- InGaZnO₄ with an amorphous structure, O atom (bonded to 3 In and 1 Zn; 3.03 Å from the defect) at an O vacancy (charge +2; the missing O was bonded to 1 In, 1 Ga and 2 Zn; nearest metals Zn at 2.2 Å, Zn at 2.4 Å, In at 2.4 Å, Ga at 3.0 Å and In at 3.6 Å): LAK on r²SCAN geometries (remark: such values missed their lab check; a learned potential made the glass; includes a lasting rearrangement of the glass; the sign means little, as η is near 1) ¹⁷O quadrupole coupling constant (C_Q) -1.15 MHz
- amorphous-phase GeSe₂, reaction Se-Se + HF → Se-F + H-Se of one molecule with one Se-Se bond, at one 2.36 Å bond picked as typical, with the attacked Se bonded to 1 Se and 1 Ge, and the leaving Se to 1 Ge and 1 Se at an angle of 98° to the bond, with the molecule beside it, before it reacts: r²SCAN+rVV10 (remark: a learned potential made the glass) net Bader charge of the selenium atom under attack -0.23 e, Bader effective charge of the departing Se atom -0.27 e, Bader charge on the F atom of the molecule -0.79 e, Bader charge q(H) of the transferred atom 0.71 e
- bare Cu(111), etch step CCl4(g) → CCl3 (on 3 Cu) + Cl (on 3 Cu), where the CCl3 is held only through its Cl, with no bond from its C to the surface (CCl4 breaking its C-Cl bond), 0.88 nm² cell: r²SCAN+rVV10 ΔZPE of activation from the adsorbed state -0.02 eV, ZPVE correction to the saddle-point energy relative to isolated reactants -0.03 eV, change in zero-point energy on adsorption, before reaction 0 eV
- Al2O3 on In-terminated InP(001), Al atom (bonded to 5 O at 1.80 to 1.91 Å; 5.5 Å into the amorphous Al2O3 from the interface) in a stack: HSE06 ΔSCF (remark: atoms' shifts narrowly missed their lab check; one small model of the interface; the frozen core made Al's shifts 12% off in test molecules) core-level shift (CLS) of Al 2p from its mean binding energy at interior sites of the amorphous Al₂O₃ 0.00 eV
- C5H5 adsorbate layer on HfN(100) terminated by both Hf and N, surface cell area 1.03 nm²: r²SCAN+rVV10//rev-vdW-DF2 (remark: not checked against measurements; the program warned about an electronic state) mean energy of formation per adsorbate from CH₄(g) and H₂(g) at 2.9 per nm² 4.70 eV, mean energy of formation per adsorbate from CH₄(g) and H₂(g) at 3.9 per nm² 4.88 eV
- polar orthorhombic (Pca21) Hf₀.₅Zr₀.₅O₂ with Gd on 6.25% of the cation sites and Ta on 6.25% of the cation sites, fully relaxed, single Hf₁₄Zr₁₄Gd₂Ta₂O₆₄ SQS: r²SCAN+rVV10 mass density 8.415 g cm⁻³, effective IR-active phonon frequency 302 cm^-1
- m-hafnium oxide, Ni interstitial, defect charge +3, electron spin 1/2, point symmetry ~C1: PBEsol on HSE06 geometries total spin population on the Hf atoms 0.00 electrons, total spin population on the Ni atoms 0.64 electrons, total spin population on the O atoms 0.36 electrons
- Ru(0001), with a quarter layer of O in hcp hollows (2×2), surface Ru atom (bonded to O and 9 Ru, and to Cl of the adsorbate; 1.1 Å below the adsorbate-free surface's top heavy atom; one of 2 alike) beside reacted HCl (split into Cl (on Ru) and H (on Ru)), coverage 0.99 per nm²: r²SCAN ΔSCF on r²SCAN+rVV10 geometries (remark: other products may be lower) BE(Ru 3d5/2) relative to the Fermi edge with single-line experimental calibration 280.12 eV, ruthenium 3d5/2 core-electron binding energy shift (ΔCEBE) from the same level in the substrate 0.13 eV, initial-state term of ΔEB(Ru 3d5/2) relative to the substrate line 0.20 eV, Ru 3d5/2 final-state shift vs. the substrate line -0.07 eV
- monoclinic P21/c HfO₂ with 12.5% cation-site Fe doping and 3.12% of O sites vacant for charge compensation, fully relaxed, single Hf₂₈Fe₄O₆₂ SQS: r2SCAN meta-GGA (remark: not checked against measurements) energy relative to the polar orthorhombic Pca2_1 phase -58.1 meV per formula unit
- CF₃COOH adsorption on TiN(111) carrying a complete O overlayer in the positions of the next N plane, molecular adsorption, coverage 1.08 nm⁻²: r²SCAN+rVV10 (remark: an idealized termination; at best metastable, as a reacted form is lower in r2SCAN+rVV10) deformation energy of the substrate 0.01 eV, deformation energy of the adsorbate 0.01 eV, adsorbate-surface interaction energy E_int at the adsorbed geometry -0.46 eV, Ec^nl contribution to E_ads -0.31 eV
- neutral Sc atom interacting with a neutral Pd atom in vacuum, lowest-lying state found, rV(r)/(Z_1Z_2) in atomic units: scalar-relativistic r²SCAN (remark: not checked against measurements) screening function Φ(R = 1.2 Å) 0.00356, screening function Φ(R = 1.3 Å) 0.00227, screening function Φ(R = 1.4 Å) 0.00135, screening function Φ(R = 1.5 Å) 0.000709, screening function Φ(R = 1.6 Å) 0.000271, screening function Φ(R = 1.8 Å) -0.000222
- beta-molybdenum disilicide (No. 180), substitutional I on the Si site: HSE06 hybrid DFT (remark: an unsure finite-size correction; a charge may not be stable; this method missed its lab check) trap level Et − Ev (+3/+2) 0.30 eV, trap depth Ec − Et (+3/+2) 0.24 eV, trap level Et − Ev (+2/+1) 0.32 eV, trap depth Ec − Et (+2/+1) 0.21 eV, trap level Et − Ev (+1/-1) 0.38 eV, trap depth Ec − Et (+1/-1) 0.16 eV
- an isolated pair of neutral Hf and W atoms, lowest electronic state found, head-on collision, by centre-of-mass energy: scalar-relativistic PBE0 (remark: not checked against measurements) closest-approach distance at 300 eV 0.970 Å, closest-approach distance at 1000 eV 0.750 Å, closest-approach distance at 3000 eV 0.573 Å
- a-InGaZnO (In:Ga:Zn = 2:3:1) with one O atom replaced by F, O site originally coordinated by two Ga at 1.84 and 1.87 Å and one In at 2.07 Å: HSE06 hybrid DFT (remark: a learned potential made the glass; not checked against measurements; one site in one model; includes a lasting rearrangement of the glass) trap depth Ec − Et (+1/-1) -0.63 eV
- hydroxylated monoclinic ZrO2(-111), with 4.5 bridging OH per nm², reaction O-H* + HfCp(NMe2)3 → O-Hf(C5H5)(NMe2)2* + HNMe2 (HfCp(NMe2)3 = (cyclopentadienyl)tris(dimethylamido)hafnium), 1.33 nm² cell: ωB97M-V//r²SCAN+rVV10 (remark: not checked against measurements) ΔE_rxn (separated reactants → adsorbed products) -4.47 eV, reaction energy between isolated reactants and isolated products -2.98 eV, desorption energy of the gaseous by-product 1.49 eV
- gas-phase ligand exchange InCp + AlCl3 → InCl + AlCpCl2: ωB97M-V on a saddle from the learned potential OrbMol-v2 (remark: not checked against measurements; DFT didn't confirm this saddle) saddle-point electronic energy relative to the reactant asymptote on the singlet PES (step 1 of 2) -78.4 kJ/mol
- anatase TiO2 with 2 La for Ti and 2 interstitial Li in 8 formula units, lowest arrangement found, stress-free, space group P-1: r²SCAN+rVV10 (remark: not checked against measurements; the anatase cell is partly reconstructed) mean lanthanum–ligand distance 2.453 Å, La effective coordination number 6.8, mean titanium–ligand distance 1.920 Å, Ti effective coordination number 5.2, mean lithium–ligand distance 1.921 Å, Li effective coordination number 5
- SiF₄/Pt(111), clean surface, molecular adsorption, coverage 0.94 nm⁻²: r²SCAN+rVV10 (remark: this method missed its lab check) energy of adsorption, negative when adsorption is favorable -0.35 eV
- gaseous (N,N'-diisopropylacetamidinato)copper dimer ([Cu(iPr-amd)]2), C atom (bonded to 3 H and C; C-C 1.51 Å; one of 2 alike), one molecule in free space: RPBE ΔSCF on r²SCAN+rVV10 geometries (remark: its lab check passed, but lacked some of these elements) vacuum-referenced C 1s core-level binding energy calibrated against one experimental peak 290.25 eV, C 1s CLS relative to C coordinated to 4 H in an isolated CH₄ molecule -0.59 eV
- gas-phase dissociation GaMe(OAc) → GaMe + OAc: r²SCAN-D4//ωB97X-D3(BJ) (remark: not checked against measurements) bond dissociation energy at 0 K 3.02 eV
- zinc blende GeSi, H interstitial, ordered cell, defect charge -1, defect density 1e20 cm⁻³, scattering by free carriers not included: HSE06 (partly with r²SCAN force constants) + T-matrix and Boltzmann transport (remark: the same calculation in r2SCAN missed its lab check on dopants that give free carriers; from a small supercell, whose images affect the defect strongly; the real, disordered material conducts heat much less well) relative lowering of the 300 K lattice thermal conductivity 36 %, additional thermal resistivity at 300 K 4.3 m K/kW
- hydroxylated α-cristobalite SiO₂(101) (4.9 OH/nm², single silanols), etch step (*O)3Si(NH2) + HF(g) + H2O(g) → (*O)3SiF + H2O(g) + NH3(g) (HF replacing NH2, with H2O as the proton's relay), 1.63 nm² surface cell: rev-vdW-DF2//r²SCAN+rVV10 (remark: not checked against measurements) total binding energy of the two coadsorbed reactants relative to the free molecules and surface (negative if bound) -1.26 eV, ΔE_rxn with reactants and products at infinite separation -0.52 eV, energy of the separated products relative to the separated reactants for the best site found -0.63 eV, reaction energy before product desorption (relative to isolated reactants) -1.78 eV, ΔE_des for removal of both gas-phase products 1.26 eV
- gas-phase reaction CH3CHNCH3 → CH3CHN + CH3: a collision-limit estimate on ωB97M(2)//PBE0-D3(BJ) with Lindemann falloff (remark: not checked against measurements) decadic logarithm of the maximum rate coefficient in s⁻¹ at 300 °C in 100 Pa of N₂ -10.0
- polar Pca2₁ ZrO₂ containing Ba on 3.12% of cation sites together with compensating O-site vacancies on 1.56% of O sites, (001) film, εxx = εyy = +1%, single SQS cell (Zr₃₁BaO₆₃): DFT-LDA (remark: not checked against measurements) mean static dielectric constant at fixed strain 25.9, out-of-plane static relative permittivity of the film, strain-clamped 27.4, direction-averaged optical permittivity 5.47, static relative permittivity εr along the long axis a at constant strain 22.5, static relative permittivity εr along the b axis at constant strain 27.8, static dielectric constant along the polar c axis at fixed strain 27.4
- titanium (No. 194), H bound to a monovacancy, H coordinated by 5 Ti: r2SCAN meta-GGA (remark: rough, from a coarse k-mesh) Ω_rel -3.4 Å³
- the reaction CH3CH2CH3* → CH3CH2CH2* + H* on Si-terminated TaSi2(10-12): optB88-vdW//rev-vdW-DF2 (remark: the same calculation in rev-vdW-DF2 missed its lab check) intrinsic activation energy of the surface step, from the adsorbed reactant 1.35 eV, TS energy vs. gas-phase reactant 0.95 eV
- amorphous ternary oxide containing indium and gallium in a mole ratio of 3 to 1, O atom (neighbours In at 2.12 Å (which has 5 O), In at 2.15 Å (6 O), In at 2.31 Å (5 O), In at 2.33 Å (5 O); 2.76 Å from the defect) at an O vacancy holding one H (charge +1; as H on metal; the missing O was bonded to 3 In and 1 Ga; nearest metals In at 2.0 Å, In at 2.2 Å, In at 2.3 Å, Ga at 2.9 Å and In at 3.7 Å): r2SCAN meta-GGA (remark: such values missed their lab check; a learned potential made the glass) ¹⁷O quadrupole coupling constant (C_Q) 2.64 MHz, quadrupolar asymmetry 0.63
- diamond cubic silicon, substitutional In, charge 0, spin 1/2, about Cs symmetry, nucleus: Si with 4 Si at 2.34 to 2.36 Å, 6.16 Å from the atom with the most spin: r²SCAN on HSE06 geometries (remark: the cell is far too small for this state; the isotropic part lacks core polarization) isotropic hyperfine constant a(²⁹Si) -3.89 MHz, ²⁹Si anisotropic HFCC A_aniso (A∥ = A_iso + 2A_aniso) -2.64 MHz
- an isolated pair of neutral Os and Pt atoms, lowest electronic state found, the interaction energy over the bare nuclei's repulsion: scalar-relativistic r²SCAN (remark: not checked against measurements) screening function Φ(R = 1 Å) 0.00363
- solid Zr(C8H16NO)4 (C8H16NO has SMILES CC(C)N=C([O-])C(C)(C)C), molecular crystal, space group Cc, 2 formula units per primitive cell: PBE0-D4//rev-vdW-DF2 (remark: the same calculation in rev-vdW-DF2 missed its lab check on differences between like compounds) static sublimation energy without vibrational contributions 127.7 kJ/mol, sublimation enthalpy ΔH_sub at 298 K 124.3 kJ/mol, D4 vdW part of the vibrationless sublimation energy 157.6 kJ/mol
- Ir(111)-(2×2)-O (θ = 1/4, fcc sites), C atom (bonded to H, 2 C and Mg; one of 5 alike) of intact adsorbed MgCp2, adsorption density 0.98 nm⁻²: r²SCAN ΔSCF on r²SCAN+rVV10 geometries (remark: not checked against measurements; partly dissociated, with a bond stretched by over 18%) core-level C 1s binding-energy shift (relative to C bonded to H, 2 C and Mg in gaseous MgCp2, after adding the adsorbate-free surface's work function) -0.41 eV, initial-state part of the C 1s shift (relative to C bonded to H, 2 C and Mg in gaseous MgCp2, after adding the adsorbate-free surface's work function) 2.07 eV, final-state (screening) part of the C 1s shift (relative to C bonded to H, 2 C and Mg in gaseous MgCp2, after adding the adsorbate-free surface's work function) -2.48 eV
- shorted FeCAP made of (111)-oriented Pca21 Hf₀.₅Zr₀.₅O₂ and Ru(0001) electrodes, 6 cation planes thick, ordered alloy, hcp Ru strained to fit the film, abrupt single-domain model, polarization counted from cubic fluorite, with 1/2 O added for each outermost cation at its top interface, polarized toward the top interface, planes counted from the interface that the polarization points away from: r²SCAN+rVV10 (remark: not checked against measurements) mean net Bader charge on the cations of cation layer 1 2.58 e, mean net Bader charge on the cations of cation layer 2 2.67 e, mean net Bader charge on the cations of cation layer 3 2.67 e, mean net Bader charge on the cations of cation layer 4 2.67 e, mean net Bader charge on the cations of cation layer 5 2.67 e, mean net Bader charge on the cations of cation layer 6 2.62 e